Computed values

formula & space group & case & theory & remark & formation energy [eV] \\
\hline
monoclinic NbCr$_2$Se$_6$ & C2/m & neutral B in an interstitial position, 27 atoms per supercell, pure elements as reference & r²SCAN+rVV10 & - & 0.9 \\
Ba2AgIn7 & P-4m2 & neutral In vacancy (site 3 of 5), 30-atom cell, from the pure elements & PET-OMat-S (machine-learned potential) & - & 0.7 \\
Eu2H3Br & P-3m1 & neutral He interstitial, 24-atom cell, from the pure elements & HSE06 hybrid DFT & doubtful: it includes the strain energy of another functional's geometry & 1.2 \\
tetragonal HfTiIr$_4$Zn$_2$ & P4/mmm & neutral Hf vacancy, 32 atoms per supercell, pure elements as reference & TM & doubtful: it includes the strain energy of another functional's geometry & 5.6 \\
Mn6N & C2/m & neutral Mn-on-N antisite, 28-atom cell, Mn-rich & SCAN & doubtful: it includes the strain energy of another functional's geometry & 5.0 \\
tetragonal KBrF$_4$ & I4/mcm & neutral K vacancy, 24 atoms per supercell, pure elements as reference & GGA-PBEsol & - & 5.8 \\
YSc2Pd4In & R-3m & neutral Y-on-In antisite, 32-atom cell, from the pure elements & DFT-LDA & doubtful: it includes the strain energy of another functional's geometry & -0.2 \\
orthorhombic Y$_2$Sc$_3$InN$_6$ & Pmm2 & neutral Sc self-interstitial, 24 atoms per supercell, pure elements as reference & DFT-LDA & doubtful: it includes the strain energy of another functional's geometry & 3.0 \\
cubic TiNi$_4$Au & F-43m & neutral Ni-on-Ti antisite, 24 atoms per supercell, pure elements as reference & r2SCAN meta-GGA & - & 3.3 \\
willemite-II Si$_3$N$_4$ & - & neutral Si vacancy, 28-atom cell, N-rich growth conditions & GGA-PBEsol & - & 8.2 \\
tetragonal Ca$_2$Cu$_4$ZnGa$_3$ & P-4m2 & neutral Ga vacancy (5-fold site), 30 atoms per supercell, pure elements as reference & PET-OMAD-S (machine-learned potential) & - & 1.6 \\
MnCo2Al3 & P4/mmm & neutral Al vacancy (14-fold site), 24-atom cell, from the pure elements & GGA-PBEsol & - & 3.3 \\